clean silicon (001) 2×1 surface with SB steps of the rebonded type, reaction Si2H6(g) → Si2H5* + H* (dissociative adsorption) at the two atoms of the upper terrace's last dimer (bare Si and bare Si), cell cross-section 4.73 nm² parallel to the surface
functional: r²SCAN+rVV10
remark: the steps were kept buckled, though a level form with spins is lower in some methods
ΔE<sub>ZPE</sub> of the intrinsic activation barrier (adsorbed state → TS): 0.01 eV
zero-point energy correction to the transition-state energy relative to the separated reactants: 0.02 eV
change in the pre-reaction adsorption energy on including ZPE: 0.01 eV
zero-point correction to ΔE<sub>rxn</sub>, from the separated reactants to the product: 0.05 eV

glassy InGaZnO<sub>4</sub>, In atom (bonded to 6 O; 3.94 Å from the defect) at an O vacancy (charge 0; the missing O was bonded to 2 Ga and 1 Zn; nearest metals Ga at 1.6 Å, Zn at 1.6 Å, Ga at 1.7 Å, Zn at 3.1 Å and In at 3.3 Å)
functional: HSE06 on r²SCAN geometries
remark: such values missed their lab check, which had only other elements; a learned potential made the glass
C_Q(¹¹⁵In): -223 MHz

m-hafnia, interstitial Ru, N↑ − N↓ equivalent to 2 μB at q = +4 and 1 μB at q = +3
functional: HSE06 hybrid DFT
remark: an unsure charge correction; such values missed their lab check
emission linewidth at 0 K for electron capture by the +4 charge state: 0.51 eV

Zn substituting for Ta in amorphous Ta<sub>50</sub>Si<sub>20</sub>N<sub>30</sub>, averaged over the different sites
functional: RPBE on r²SCAN geometries
remark: not checked against measurements; a learned potential made the glass; only 2 sites gave a value; sites were chosen for an easy hop of the host's atom
migration barrier into a neighboring Ta vacancy: 0.58 eV
relative activation energy for vacancy hopping vs Ta (barrier difference less binding): -1.44 eV

orthorhombic V<sub>3</sub>PN (Cmcm), cell edges ordered a < c < b
functional: r2SCAN meta-GGA
a-axis length: 3.099 Å
cell length b: 9.656 Å
c lattice constant: 7.337 Å

beta-silicon nitride, C–O complex (C<sub>N</sub>–O<sub>i</sub>), charge +2, spin 1/2, on the N site with 3 Si at a mean 1.73 Å, about C1 symmetry, nucleus: N with 3 Si at 1.70 to 1.77 Å, 2.87 Å from the atom with the most spin
functional: DD-PBE0 on HSE06 geometries
a<sub>iso</sub>(¹⁴N): 7.21 MHz
axial part b of the ¹⁴N hyperfine interaction (A∥ = a<sub>iso</sub> + 2b): 1.83 MHz
C<sub>Q</sub>(¹⁴N): -2.21 MHz
Voronoi spin population of the atom: 0.035 electrons

O-substituted wurtzite AlN (anion-site fraction 6.25%) with compensating cation vacancies (cation-site fraction 2.08%), (0001) film at +2% biaxial strain, Al47N45O3 cell, single domain
functional: r²SCAN+rVV10
remark: this method missed its lab check
effective piezoelectric coefficient d<sub>33</sub>,f of a clamped film along the film normal: 6.14 pm/V

elementary step SiI<sub>2</sub>OCH(CH<sub>2</sub>N(CH<sub>3</sub>)<sub>2</sub>)(CH<sub>3</sub>)* → SiI<sub>2</sub>* + dmap* over Ni-terminated δ-Ni<sub>2</sub>Si(100) in the b < a < c setting, dmap: 1-dimethylamino-2-propoxide
functional: rev-vdW-DF2
remark: this method missed its lab check; a lower path, on which other bonds change too, may exist
activation energy from the adsorbed reactant: 1.24 eV

amorphous ternary oxide containing indium and zinc in a mole ratio of 1 to 3, nearest metal to an H on metal at an O vacancy holding two H (charge 0)
functional: HSE06 on r²SCAN geometries
remark: such values missed their lab check; a learned potential made the glass; some sites include a lasting rearrangement of the glass
⁶⁷Zn QCC magnitude (C_Q), avg. of 7 sites where the metal is Zn: 20.3 MHz
lowest absolute value of C_Q(⁶⁷Zn) across 7 Zn-occupied sites: 14.6 MHz
largest absolute ⁶⁷Zn NQCC (C_Q) of 7 sites with Zn in that position: 30.8 MHz
1σ dispersion in the magnitude of C_Q (e²qQ/h) for ⁶⁷Zn over 7 zinc sites: 5.2 MHz

gaseous PhNO2⁻, doublet, anion of: nitrobenzene
functional: ωB97X-D3(BJ)
zero point energy (ZPE): 2.759 eV

amorphous Al2O3 with 7.2 F per nm², S atom (bonded to H and C, and to Al of the surface) of intact adsorbed EtSH, coverage 0.90 per nm²
functional: r²SCAN+rVV10
remark: one small patch, and a learned potential made the glass; the surface is metastable, as it has a lower form; a bond of the surface opens
bond distance R(S–H): 1.35 Å
bond distance R(S–C): 1.83 Å
S–Al bond length to the surface: 2.44 Å
z coordinate relative to the highest non-hydrogen atom of the slab without adsorbate: 0.6 Å

gaseous Cu(O2CH)2, name: bis(formato)copper
functional: binary-encounter-Bethe (BEB) theory on Hartree-Fock orbitals with an ωB97M-V threshold
remark: not checked against measurements; its ionization threshold is unsure; Hartree-Fock's electronic state may differ from DFT's
Maxwellian-averaged ionization rate coefficient at an electron temperature of 2 eV: 1.1e-16 m³/s
Maxwellian-averaged ionization rate coefficient at an electron temperature of 3 eV: 1.1e-15 m³/s
Maxwellian-averaged ionization rate coefficient at an electron temperature of 5 eV: 8.6e-15 m³/s
Maxwellian-averaged ionization rate coefficient at an electron temperature of 10 eV: 5.5e-14 m³/s

scission of CHOH* into HCO* and H* on the (011) face of IrSi terminated by Si (axes b < a < c)
functional: rev-vdW-DF2
remark: this method missed its lab check
activation energy from the adsorbed reactant: 0.61 eV

α-quartz SiO2 (P3221), Bi on Si's site
functional: DD-RSH-CAM
remark: this method missed its lab check on levels
zero-phonon line (ZPL) for electron capture at q = 0: 5.80 eV
lattice relaxation energy for electron capture by the 0 charge state: 1.72 eV
average vibrational quantum for electron capture by a centre of charge 0: 85 meV
classical electron capture barrier for charge state 0: 2.43 eV
photoluminescence peak energy for radiative recombination of a conduction-band electron with the defect in charge state 0: 4.09 eV
emission linewidth at 300 K for electron capture by the 0 charge state: 0.93 eV

TiO<sub>2</sub>:Al (rutile, 2 Al_Ti + 1 V_O in 16 f.u.), (110) film with in-plane lattice fixed to IrO<sub>2</sub>, most favorable arrangement found, space group Cm, No. 8, a ≤ b in the ideal rutile frame
functional: DFT (PBEsol)
remark: the same calculation in r2SCAN+rVV10 missed its lab check; the rutile cell can't hold a distortion that may lower it; for one orientation of the dopants; the cell is polar, so this may be a frozen ferroelectric's response; r2SCAN+rVV10 missed a lab check of how strain shifts anatase's soft mode; undoped rutile TiO2 comes out much too soft
soft phonon frequency for polarization along a: 63 cm⁻¹
soft-mode frequency ω<sub>s</sub> in the b direction: 63 cm⁻¹
soft-mode wavenumber along c: 86 cm⁻¹
soft-mode fraction of the ionic dielectric tensor component ε<sub>ion</sub>,aa: 0.14
soft-mode share of the b-axis lattice permittivity: 0.14
fraction of the c-axis ionic permittivity due to the soft mode: 0.18

post-reactive complex for MoO<sub>2</sub>Br<sub>2</sub> + AlH<sub>3</sub> → MoH(O)<sub>2</sub>Br + AlH<sub>2</sub>Br (ligand exchange, gas phase), multiplicity = 1
functional: PW6B95-D3(BJ)//ωB97X-D3(BJ)
remark: not checked against measurements
ΔH_298 with respect to the isolated reactants: -150.6 kJ mol⁻¹

cubic nickel monoaluminide (Pm-3m), vacancy-mediated Ga diffusion, occupying the Ni lattice site, associated with a missing Ni atom
functional: PBEsol on r²SCAN geometries
remark: not checked against measurements
vacancy–solute binding energy, positive for attraction: 0.09 eV

CCHCHCHCO on the (111) surface of rhodium
functional: rev-vdW-DF2
total net Bader charge summed over the adsorbate atoms: -0.68 e
adsorption-induced work function change at a coverage of one adsorbate per 1.01 nm²: -0.57 eV
largest harmonic frequency of the adsorbed species: 3071 cm⁻¹

cubic magnesia (Fm-3m), [110] tensile deformation with full transverse and shear relaxation
functional: r2SCAN meta-GGA
remark: past the first instability in r2SCAN
deformation energy ΔE at 17.5% strain in tension: 196.7 meV per atom
deformation energy ΔE at 20% strain in tension: 242.4 meV per atom
deformation energy ΔE at 22.5% strain in tension: 289.6 meV per atom
deformation energy ΔE at 25% strain in tension: 337.6 meV per atom
deformation energy ΔE at 27.5% strain in tension: 386.0 meV per atom
deformation energy ΔE at 30% strain in tension: 434.3 meV per atom

perovskite SrHfO<sub>3</sub> with 1 Sc and 1 Ta both substituting for Hf per 8 formula units, lowest arrangement found, stress-free, space group P-1, pseudocubic axes a ≤ b ≤ c, single domain at 0 K and fixed strain
functional: DFT-LDA
remark: the same calculation in r2SCAN+rVV10 missed its lab check
orientationally averaged static dielectric constant: 30.0
static dielectric constant along a: 29.8
static ε<sub>r</sub> along b: 30.3
static dielectric constant along c: 29.7

bare W(110) slab, reaction Mo(CO)6 → Mo(CO)5* + CO* at a full inhibitor layer of thiophene (bound by thiophene → C4H4S*; 2.7 per nm²), less one molecule per cell,, surface cell area 1.48 nm², p = 10 Pa
functional: transition-state theory on r²SCAN+rVV10
remark: not checked against measurements; an upper limit; other bonds change too; with estimated vibrations
log10(net TOF / s⁻¹) at 150 °C, without competing reactions: 4.2
log10(net TOF / s⁻¹) at 250 °C, without competing reactions: 4.2
log10(net TOF / s⁻¹) at 350 °C, without competing reactions: 4.1

YF<sub>3</sub> (010), top Y atom (originally bonded to 8 F) carrying 1 acac (the surface has 1 F fewer), simulation cell with a 1.66 nm² cross-section parallel to the surface
functional: r²SCAN+rVV10
Bader charge on Y: 2.41 e
total Bader charge on the ligands: -0.72 e
outward relaxation of the Y atom: -0.05 Å
smallest bond length linking the yttrium atom to the surface: 2.23 Å
residual coordination number of the Y atom to the surface: 7

the gas-phase reaction [NiBr2]2 → 2 NiBr2
functional: a collision-limit estimate on PBE0-D3(BJ)
remark: not checked against measurements; a ground state's spin is unsure
common logarithm of an upper bound on the high-pressure-limit rate constant in s⁻¹ at 200 °C: 2.6
common logarithm of an upper bound on the high-pressure-limit rate constant in s⁻¹ at 300 °C: 5.2
common logarithm of an upper bound on the high-pressure-limit rate constant in s⁻¹ at 400 °C: 6.9

AlHCl2(ads) → AlCl2(ads) + H(ads) on the Ru(0001) surface
functional: harmonic transition-state theory on optB88-vdW//rev-vdW-DF2
remark: the same calculation in rev-vdW-DF2 missed its lab check on barriers
log₁₀ of the forward rate constant k<sub>f</sub> (s⁻¹) at 200 °C: 12.7
log₁₀ of the forward rate constant k<sub>f</sub> (s⁻¹) at 300 °C: 12.9
log₁₀ of the forward rate constant k<sub>f</sub> (s⁻¹) at 400 °C: 13.0
log10 of the site-normalized backward rate constant in s⁻¹ at unit coverages, 300 °C: 13.1
log10 of the reaction probability per gas-surface collision at 300 °C: 0.0

wurtzite GaN with Mg on 8.33% of the cation sites and Zr on 8.33% of the cation sites, (0001) film at 0% biaxial strain, one quasi-random Ga40Mg4Zr4N48 cell, single domain
functional: r²SCAN+rVV10
remark: this method missed its lab check
effective piezoelectric coefficient d<sub>33</sub>,f of a clamped film along the film normal: 3.89 pm/V

Nb segregated at the Σ9 (221)[1-10] symmetric tilt grain boundary in bcc Mo, area per solute atom of 0.89 nm²
functional: r2SCAN meta-GGA
remark: only its sign was checked against measurements
Rice-Wang strengthening energy per solute atom (positive = strengthening, negative = embrittling), solute in its most stable site on either fracture surface: 0.30 eV
ΔW<sub>sep</sub> (solute at its lowest-energy fracture-surface site): 0.05 J/m^2

wurtzite zinc(II) oxide, substitutional Sn on the Zn site, q = +2, defect density 1×10²⁰ cm⁻³, without phonon-carrier scattering
functional: r²SCAN + T-matrix and Boltzmann transport
remark: this method missed its lab check on dopants that give free carriers; the change in the bonds probably reaches beyond the atoms calculated
average inverse relaxation time for phonon-defect scattering at 1.5 THz (mass term only): 0.93 ns⁻¹
average inverse relaxation time for phonon-defect scattering at 2 THz (mass term only): 5.0 ns⁻¹
average inverse relaxation time for phonon-defect scattering at 3 THz (mass term only): 22 ns⁻¹
average inverse relaxation time for phonon-defect scattering at 4 THz (mass term only): 16 ns⁻¹

adsorbate-free Ge(100) with p(2×2) dimer buckling, Ge2H6 adsorbed, cell footprint 1.28 nm²
functional: r²SCAN+rVV10
shortest distance from the molecule's H to the surface's Ge: 1.90 Å
Δd<sub>max</sub>(Ge–H)/d<sub>0</sub> upon adsorption: 5 %

additional Cl atom in a-Ta<sub>4</sub>N<sub>5</sub>, not ZPE-corrected, mean across cells
functional: PBEsol on rescaled r²SCAN geometries
remark: not checked against measurements; a most stable site has a host atom moved to another place, and a lower one may have been missed; the glass itself settled at a site, which makes this unsure; an unconverged hop may be higher; leaves out a cell with no converged saddle; for H in metallic glasses such barriers are mostly above the measured ones; a learned potential made the glass
diffusion energy barrier: 3.26 eV

orthorhombic Sc<sub>2</sub>Pt intermetallic (Pnma), DFT-r2SCAN optimised structure, b<sub>0</sub> < a<sub>0</sub> < c<sub>0</sub>
functional: HSE06 + Boltzmann transport with a constant relaxation time
remark: the same calculation in r2SCAN missed its lab check on Hall coefficients for a constant mean free path; so anisotropic that a polycrystal's value can lie far from the mean
ordinary Hall coefficient R<sub>0</sub> at 295 K in a weak field parallel to a (negative for electron-like carriers): -3.43 ×10⁻¹⁰ m³/C
ordinary R<sub>H</sub> at 295 K (H ∥ b, low-field limit, negative if electron-like): 8.03 ×10⁻¹⁰ m³/C
normal Hall coefficient at 295 K in a weak magnetic field parallel to c (negative for n-type conduction): -1.09 ×10⁻¹⁰ m³/C
orientationally averaged weak-field ordinary Hall coefficient at 295 K: 1.17 ×10⁻¹⁰ m³/C

one Ir atom on free-standing pristine monolayer 1H-WSe<sub>2</sub>, at 4% biaxial tension
functional: HSE06+rVV10 on r²SCAN+rVV10 geometries
remark: not checked against measurements; a trap on the path costs more to leave
penetration barrier through the sheet from the landing site: 0.02 eV

antipolar orthorhombic Pbca Hf<sub>0.5</sub>Zr<sub>0.5</sub>O<sub>2</sub> with cation fractions of 6.25% calcium and 6.25% tungsten, fully relaxed, single Hf<sub>14</sub>Zr<sub>14</sub>Ca<sub>2</sub>W<sub>2</sub>O<sub>64</sub> SQS
functional: r²SCAN+rVV10
remark: not checked against measurements
ΔE vs. Pca2_1: -15.3 meV per formula unit